Co₃Fe₈Ni (C2/m, no. 12) | GGA-PBEsol | Poisson's ratio (Voigt–Reuss–Hill average): 0.314 | longitudinal sound speed in the polycrystalline material: 6.254 km/s | isotropic aggregate VS: 3.259 km/s | Debye characteristic temperature from elastic data: 487.2 K
Cd₂Co₆InSc₃ (C2/m, no. 12) | GGA-PBEsol | Poisson's ratio (Voigt–Reuss–Hill average): 0.311 | longitudinal sound speed in the polycrystalline material: 5.268 km/s | isotropic aggregate VS: 2.760 km/s | Debye characteristic temperature from elastic data: 379.4 K
BaBiNa (F4̄3m, no. 216) | PBEsol+D3(BJ) | Poisson's ratio (Voigt–Reuss–Hill average): 0.333 | longitudinal sound speed in the polycrystalline material: 2.665 km/s | isotropic aggregate VS: 1.334 km/s | Debye characteristic temperature from elastic data: 130.5 K
F₆LiNb (Fm3̄m, no. 225) | GGA-PBEsol | Poisson's ratio (Voigt–Reuss–Hill average): 0.276 | longitudinal sound speed in the polycrystalline material: 4.460 km/s | isotropic aggregate VS: 2.481 km/s | Debye characteristic temperature from elastic data: 333.4 K
CsF₆Tc (Fm3̄m, no. 225) | AM05 | Poisson's ratio (Voigt–Reuss–Hill average): 0.383
Hf3TiCN3 (Pm-3m) | r²SCAN | Poisson's ratio (Voigt–Reuss–Hill average): 0.222 | longitudinal sound speed in the polycrystalline material: 6.757 km/s | isotropic aggregate VS: 4.041 km/s | Debye characteristic temperature from elastic data: 592.5 K
AlNY₃ (Pm3̄m, no. 221) | PET-OMAD-S (machine-learned potential) | Poisson's ratio (Voigt–Reuss–Hill average): 0.192 | longitudinal sound speed in the polycrystalline material: 6.100 km/s | isotropic aggregate VS: 3.767 km/s | Debye characteristic temperature from elastic data: 447.3 K
AgGaSnY (Pmmm, no. 47) | GGA-PBEsol | Poisson's ratio (Voigt–Reuss–Hill average): 0.282 | longitudinal sound speed in the polycrystalline material: 4.164 km/s | isotropic aggregate VS: 2.293 km/s | Debye characteristic temperature from elastic data: 276.8 K